Simulation summary

An O atom (bonded to 1 In, 1 Ga and 1 Zn; 2.87 Å from the defect) at an O vacancy (charge +2; the missing O was bonded to 3 In and 1 Ga; nearest metals In at 2.2 Å, Ga at 2.4 Å, In at 2.4 Å, In at 2.6 Å and Ga at 3.4 Å) in InGaZnO₄ (amorphous) was studied in r²SCAN (remark: such values missed their lab check; a learned potential made the glass), where its quadrupole coupling C_Q of ¹⁷O equals 5.54 MHz and its field-gradient asymmetry η equals 0.28.